Computed values

We ran r²SCAN+rVV10 on RbTl3Cl4 (Cmmm) and found that its nearest neighbours (Tl–Cl) is 3.19 Å and its nearest neighbours (Rb–Cl) is 3.21 Å. We ran DFT (r2SCAN) on Al1 Co2 Ti3 (P4/mmm, no. 123) and found that its nearest neighbours (Ti–Co) is 2.58 Å and its nearest neighbours (Ti–Al) is 2.77 Å. When Tl$_3$CmBr$_6$ (P2$_1$/c, no. 14) is calculated with r²SCAN+rVV10, the nearest neighbours (Cm–Br) is 2.85 Å and the nearest neighbours (Tl–Br) is 3.22 Å. We ran r²SCAN+rVV10 on Ba1 Cl2 Cs2 I2 (I4/mmm, no. 139) and found that its nearest neighbours (Ba–Cl) is 2.94 Å, its nearest neighbours (Ba–I) is 3.38 Å and its nearest neighbours (Cs–I) is 3.76 Å. We ran DFT (r2SCAN) on Na3 Nd1 S6 Sm2 (C2/m, no. 12) and found that its nearest neighbours (Sm–S) is 2.81 Å, its nearest neighbours (Nd–S) is 2.84 Å and its nearest neighbours (Na–S) is 2.93 Å. We ran r²SCAN+rVV10 on Cd1 Cl6 Ir1 K1 (P312, no. 149) and found that its nearest neighbours (Ir–Cl) is 2.35 Å, its nearest neighbours (Cd–Cl) is 2.63 Å and its nearest neighbours (K–Cl) is 3.07 Å. We ran r²SCAN+U on PbCrReO6 (P312) and found that its nearest neighbours (Re–O) is 1.88 Å, its nearest neighbours (Cr–O) is 1.97 Å and its nearest neighbours (Pb–O) is 2.52 Å. We ran r²SCAN+U on Ce1 Cr2 O6 V1 (R3, no. 146) and found that its nearest neighbours (Cr–O) is 1.97 Å, its nearest neighbours (V–O) is 2.06 Å and its nearest neighbours (Ce–O) is 2.27 Å.